Simulation summary

Formula  Symmetry  Functional  Bulk modulus [GPa]
monoclinic Nb₂WSiGe₅  C2  PET-OMAD-S (machine-learned potential)  162